{"formula": "trigonal Al2Ta3Zr3C4", "sg": "#156", "case": "neutral Al antisite on the Ta site (site 2 of 3), 36-atom supercell, elemental reference states", "xc": "r2SCAN+SOC", "defect formation energy [eV]": 2.14}
{"formula": "orthorhombic BiNi2Y5", "sg": "#69", "case": "neutral interstitial Ni, 32-atom supercell, elemental reference states", "xc": "r²SCAN", "defect formation energy [eV]": 0.41}
{"formula": "triclinic Zn2Ca2As3", "sg": "#2", "case": "neutral Ca monovacancy (6-fold site), 28-atom supercell, elemental reference states", "xc": "r²SCAN", "defect formation energy [eV]": 3.87}
{"formula": "Pt4AgZn5", "sg": "P4/mmm", "case": "neutral Pt vacancy (site 2 of 2), 40-atom cell, from the pure elements", "xc": "GGA-PBEsol", "defect formation energy [eV]": 1.40}
{"formula": "trigonal Al3AgLa3Ge2", "sg": "#157", "case": "neutral Ge antisite on the Al site, 27-atom supercell, elemental reference states", "xc": "GGA-PBEsol", "defect formation energy [eV]": -0.14}
{"formula": "orthorhombic Au4Pd3", "sg": "#71", "case": "neutral Pd monovacancy (next to 9 Au and 3 Pd), 35-atom supercell, Au-rich conditions", "xc": "TM", "remark": "doubtful: it includes the strain energy of another functional's geometry", "defect formation energy [eV]": 1.21}
{"formula": "tetragonal Rh5Ge7", "sg": "#107", "case": "neutral Ge antisite on the Rh site (5-fold site), 36-atom supercell, Ge-rich conditions", "xc": "HSE", "remark": "doubtful: it includes the strain energy of another functional's geometry", "defect formation energy [eV]": 2.04}
{"formula": "monoclinic SnCdNa2O4", "sg": "#10", "case": "neutral Na antisite on the Sn site, 32-atom supercell, elemental reference states", "xc": "GGA-PBEsol", "defect formation energy [eV]": 5.09}
{"formula": "tetragonal Pd9Zr2Ge", "sg": "#123", "case": "neutral Zr antisite on the Pd site (site 4 of 4), 24-atom supercell, elemental reference states", "xc": "optPBE-vdW", "remark": "doubtful: it includes the strain energy of another functional's geometry", "defect formation energy [eV]": 0.58}
{"formula": "triclinic W2Nb2S7Te", "sg": "#1", "case": "neutral Nb monovacancy (4-fold site), 24-atom supercell, elemental reference states", "xc": "HSE06+D3(BJ)", "remark": "doubtful: it includes the strain energy of another functional's geometry", "defect formation energy [eV]": 5.21}
{"formula": "CdHg3Te4", "sg": "P-4m2", "case": "neutral Hg vacancy (site 2 of 2), 32-atom cell, from the pure elements", "xc": "GGA-PBEsol", "defect formation energy [eV]": 1.52}
{"formula": "tetragonal Pd14TiZr", "sg": "#123", "case": "neutral Pd monovacancy (site 5 of 5), 32-atom supercell, elemental reference states", "xc": "LDA", "remark": "doubtful: it includes the strain energy of another functional's geometry", "defect formation energy [eV]": 2.24}